gas-phase dissociative electron attachment e⁻ + SiMeBr → SiMe⁻ + Br by B2GP-PLYP-D3(BJ)//ωB97X-D3(BJ) (remark: not checked against measurements) => thermochemical threshold at 0 K 3.06 eV
gas-phase dissociative electron attachment e⁻ + TiCp(OMe) → Ti(OMe)⁻ + Cp by r²SCAN-D4//ωB97X-D3(BJ) (remark: not checked against measurements) => thermochemical threshold at 0 K 3.90 eV
gas-phase dissociative ionization e⁻ + toluene → CH2Ph⁺ + H + 2 e⁻ by CCSD(T)//ωB97X-D3(BJ) => thermochemical threshold at 0 K 11.05 eV
the gas-phase dissociative ionization e⁻ + HI → I + H⁺ + 2 e⁻ by CCSD(T)//ωB97X-D3(BJ) (remark: not checked against measurements) => thermochemical threshold at 0 K 16.56 eV
the gas-phase ion-pair formation e⁻ + PdF4 → PdF3⁺ + F⁻ + e⁻ by B2GP-PLYP-D3(BJ)//ωB97X-D3(BJ) (remark: not checked against measurements; a ground state's spin is unsure) => thermochemical threshold at 0 K 10.61 eV
gas-phase dissociative ionization e⁻ + GaH(OEt) → Ga(OEt) + H⁺ + 2 e⁻ by CCSD(T)//ωB97X-D3(BJ) (remark: not checked against measurements) => thermochemical threshold at 0 K 14.62 eV
the gas-phase ion-pair formation e⁻ + B(CO) → B⁻ + CO⁺ + e⁻ by B2GP-PLYP-D3(BJ)//ωB97X-D3(BJ) (remark: not checked against measurements) => thermochemical threshold at 0 K 14.80 eV
the gas-phase ion-pair formation e⁻ + BH(OEt) → B(OEt)⁺ + H⁻ + e⁻ by PBE0-D3(BJ)//ωB97X-D3(BJ) (remark: not checked against measurements) => thermochemical threshold at 0 K 10.52 eV
gas-phase dissociative electron attachment e⁻ + Zr(NH2)(NMe2) → Zr(NMe2) + NH2⁻ by CCSD(T)//ωB97X-D3(BJ) (remark: not checked against measurements; a ground state's spin is unsure) => thermochemical threshold at 0 K 3.48 eV
gas-phase dissociative ionization e⁻ + CoMe(CO)2 → CoMe(CO)⁺ + CO + 2 e⁻ by PBE0-D3(BJ)//ωB97X-D3(BJ) (remark: not checked against measurements) => thermochemical threshold at 0 K 8.77 eV
electron-impact cracking of TiOCl<sub>2</sub> gas to TiOCl⁺ + Cl + 2e⁻ by PBE0-D3(BJ)//ωB97X-D3(BJ) (remark: not checked against measurements) => thermochemical threshold at 0 K 12.56 eV
electron-impact cracking of SbCl<sub>2</sub>(NCO) gas to SbCl(NCO)⁺ + Cl + 2e⁻ by r²SCAN-D4//ωB97X-D3(BJ) (remark: not checked against measurements) => thermochemical threshold at 0 K 11.55 eV